Computed values

When Y₅Sc₃C₂N₂S₄ in Cm is calculated with PET-OMat-S (machine-learned potential), the transverse speed of sound in a polycrystal is 4.132 km/s and the elastic Debye temperature is 528.3 K.
When a Pt-for-Zn substitution (PtZn) in ilmenite-type ZnSiO₃ in R3̄ (25% Pt) is calculated with MVS, the net spin moment of the cell is 1.998 μB and the largest spin moment on one atom is 1.522 μB.
When NaCl-type AmAs is calculated with HSE06, the density of states within about 0.4 eV of the Fermi level is 0.935 states/eV per atom, the spin polarisation near the Fermi level is 79.00 % and the largest spin moment on one atom is 6.073 μB.
We ran r2SCAN on a neutral Hf antisite on the Ta site (HfTa) in ordered Hf₀.₅Zr₀.₅Ta₂ in F4̄3m (24-atom cell) and found that its density of states within about 0.4 eV of the Fermi level is 1.807 states/eV per atom.
We ran TASK on a neutral Pd vacancy (next to 7 Au, 1 In and 4 Pd) in Pd6Au5In in Immm (36-atom cell) and found that its density of states within about 0.4 eV of the Fermi level is 0.369 states/eV per atom.
We ran MACE-MPA-0 (machine-learned potential) on a P-for-S substitution (PS) (site 1 of 8) in BeCdZn₂S₄ in Cm (1 in 16) and found that its substitution energy is 1.45 eV.
When a neutral Sn vacancy (VSn) (site 4 of 4) in MgCdSn₄O₆ in Cm (36-atom cell) is calculated with r2SCAN+rVV10, the calculated widest gap near the Fermi level is 0.820 eV and the calculated gap between filled and empty levels is 0.725 eV.
When K substituting for Sr in SrCa2Ga2 in P4/mbm (1 in 6) is calculated with r2SCAN+SOC (remark: doubtful: it includes the strain energy of another functional's geometry), the substitution energy is 0.80 eV.